At the r²SCAN with HSE06 band edges level, substitutional Sn on the Zr site (SnZr) in ferroelectric orthorhombic zirconium oxide (remark: further charges may be stable) shows an emission width at 300 K (hole capture at charge -2) of 0.66 eV.
At the r²SCAN with HSE06 band edges level, substitutional Al on the Zr site (AlZr) in Zr3O3N2 [No. 63] (Wyckoff site 4c, atomic coordinates 0, 0.19, 0.25) (remark: further charges may be stable) shows an emission width at 300 K (electron capture at charge 0) of 0.59 eV.
At the r²SCAN with HSE06 band edges level, interstitial Sn in RbSn2(PO4)3 [R-3] (remark: further charges may be stable) shows an emission width at 300 K (electron capture at charge +4) of 0.81 eV.
According to r²SCAN+rVV10 with HSE06 band edges, a S antisite on the Cd site (SCd) in ordered CdTe0.2S0.8 [No. 119] (on the 4e position, fractional coordinates 0, 0, 0.19) has an emission width at 300 K (hole capture at charge -2) of 0.27 eV.
At the r²SCAN with HSE06 band edges level, a Na antisite on the Mg site (NaMg) in MgNa2Si5O12 clinopyroxene (remark: further charges may be stable) shows an emission width at 300 K (electron capture at charge 0) of 0.67 eV.
At the r²SCAN with HSE06 band edges level, an O monovacancy (VO) in Nb2ZrZnO8 [No. 3] (on the 2e position, fractional coordinates 0.28, 0.8, 0.81) (remark: further charges may be stable) shows an emission width at 300 K (hole capture at charge +1) of 0.66 eV.
At the r²SCAN with HSE06 band edges level, K on Ba's site in Ba5Si2N6 [P212121] (site 4a at 0.17 0.74 0.23) (remark: further charges may be stable) shows an emission width at 300 K (electron capture at charge 0) of 0.44 eV.
At the hybrid DFT (HSE06) level, a Ge antisite on the As site (GeAs) in chalcopyrite magnesium germanium arsenide shows an emission width at 300 K (electron capture at charge 0) of 0.27 eV.
According to r²SCAN with HSE06 band edges, Sm on Ca's site in Ca4Nb2O9 [P21/c] (site 4e at 0.29 0.5 0.77) (remark: further charges may be stable) has an emission width at 300 K (hole capture at charge 0) of 0.64 eV.
According to r²SCAN+rVV10 with HSE06 band edges, S vacancy in W3Se4S2 [P-6m2] (remark: further charges may be stable; The perfect crystal gains by a distortion that a defect or a carrier set off in another calculation, so it is probably unstable at 0 K, and these numbers are for the undistorted form) has an emission width at 300 K (hole capture at charge -1) of 0.17 eV.
According to r²SCAN with HSE06 band edges, a Ni monovacancy (VNi) in BiAlNi2Ti2 [No. 122] has an emission width at 300 K (electron capture at charge +1) of 0.19 eV.
According to r²SCAN with HSE06 band edges, substitutional N on the O site (NO) in ZnCa5O6 [No. 12] (Wyckoff 8j, x = 0.24, y = 0.34, z = 0.75) (remark: further charges may be stable) has an emission width at 300 K (electron capture at charge 0) of 0.63 eV.
At the r²SCAN with HSE06 band edges level, a Ti monovacancy (VTi) in Ti4Sr3BaO12 [No. 107] (remark: further charges may be stable; By its imaginary polar vibration the perfect crystal would distort at 0 K, and these numbers are for the undistorted form) shows an emission width at 300 K (electron capture at charge +1) of 0.79 eV.
According to r²SCAN with HSE06 band edges, substitutional Eu on the Zn site (EuZn) in ZnGeAsP [No. 9] (remark: further charges may be stable) has an emission width at 300 K (electron capture at charge +1) of 0.19 eV.
According to r²SCAN with HSE06 band edges, substitutional Cl on the O site (ClO) in Zr3Ca2O8 [No. 12] (crystallographic site 4i, (x, y, z) = (0.4, 0, 0.57)) (remark: further charges may be stable) has an emission width at 300 K (hole capture at charge 0) of 0.68 eV.
At the r²SCAN with HSE06 band edges level, an O monovacancy (VO) in wolframite-type magnesium molybdate [No. 13] (4g (0.28, 0.39, 0.06)) (remark: further charges may be stable) shows an emission width at 300 K (hole capture at charge +1) of 0.69 eV.
At the r²SCAN with HSE06 band edges level, a B antisite on the Al site (BAl) in CaAlO4B [No. 37] shows an emission width at 300 K (electron capture at charge +1) of 0.88 eV.
At the r²SCAN with HSE06 band edges level, substitutional N on the O site (NO) in ordered Mg0.125Zn0.875O [No. 156] (1b site (1/3, 2/3, 0.88)) (remark: further charges may be stable) shows an emission width at 300 K (hole capture at charge -1) of 0.40 eV.
According to r²SCAN with HSE06 band edges, substitutional Si on the Al site (SiAl) in cubic spinel zinc thioaluminate has an emission width at 300 K (hole capture at charge 0) of 0.36 eV.
According to r²SCAN+rVV10 with HSE06 band edges, substitutional Ti on the Si site (TiSi) in orthorhombic silicon disulfide [No. 72] has an emission width at 300 K (hole capture at charge -1) of 0.35 eV.
At the r²SCAN with HSE06 band edges level, O vacancy in baddeleyite-type NbON [P21/c] (remark: further charges may be stable) shows an emission width at 300 K (hole capture at charge +1) of 0.42 eV.
At the r²SCAN with HSE06 band edges level, substitutional Ni on the Sn site (NiSn) in SnMg2SiP4 [No. 82] shows an emission width at 300 K (electron capture at charge 0) of 0.27 eV.
At the r²SCAN+rVV10 with HSE06 band edges level, Sb on Sn's site in Cu2MgSnTe4 [I-42m] shows an emission width at 300 K (electron capture at charge +1) of 0.18 eV.
At the r²SCAN with HSE06 band edges level, substitutional K on the Ba site (KBa) in clinobarylite (Be2BaSi2O7) (remark: further charges may be stable) shows an emission width at 300 K (electron capture at charge 0) of 0.85 eV.